cubic Fe15Ir in Pm-3m, #221, nickel interstitial
functional: DFT-r2SCAN
excess volume of the cell with one added Ni atom over the pristine cell: 24.2 Å³
change in the cell's net magnetic moment due to a single nickel interstitial: 1.9 μB

tetragonal Cu8Si in I4/mmm, #139, nickel interstitial
functional: DFT-r2SCAN
excess volume of the cell with one added Ni atom over the pristine cell: 19.2 Å³
change in the cell's net magnetic moment due to a single nickel interstitial: 0.00 μB

arsenopyrite-type IrN2, nickel interstitial
functional: DFT-r2SCAN
excess volume of the cell with one added Ni atom over the pristine cell: 14.3 Å³
change in the cell's net magnetic moment due to a single nickel interstitial: 1.97 μB